First-principles data

MgF$_{2}$(110) on an Ag$_{3}$AsSe$_{3}$(11-20) substrate by r2SCAN+rVV10 with HSE06 band edges => hole barrier from MgF$_{2}$ into Ag$_{3}$AsSe$_{3}$ -6.53 eV, electron barrier from Ag$_{3}$AsSe$_{3}$ into MgF$_{2}$ 1.76 eV
Ca(111)/Bi$_{2}$Te$_{2}$Se(0001) interface by r2SCAN+rVV10 => minimum distance across the interface d$_{min}$ 2.92 Å, interfacial dipole -1.02 eV
Cu(100)/Zr$_{3}$GeO$_{8}$(001) interface by r2SCAN+rVV10 => minimum distance across the interface d$_{min}$ 2.02 Å, interfacial dipole 0.316 eV
P63/mmc Cr2AlC(0001) on R-3c InF3(01-12), fit 2 by r2SCAN+rVV10 (remark: this method failed a lab check: work of separation) => work per unit area to separate the interface into two free surfaces 2.49 J/m2
NiAl(110)/GaP(110) interface by r2SCAN+rVV10 => minimum distance across the interface d$_{min}$ 2.22 Å, interfacial dipole 0.299 eV
P63mc CdBr2(0001) on Fd-3m Si(111) by r2SCAN+rVV10 with HSE06 band edges => hole barrier from CdBr$_{2}$ into Si -2.63 eV, electron barrier from Si into CdBr$_{2}$ 0.138 eV
Fm-3m Cu(100) on I4/m XeIF7(001) by r2SCAN+rVV10 => minimum distance across the interface d$_{min}$ 1.92 Å, interfacial dipole -2.27 eV
TiAl(110)/SrTiO$_{3}$(100) interface by r2SCAN+rVV10 (remark: this method failed a lab check: work of separation) => work per unit area to separate the interface into two free surfaces 2.44 J/m2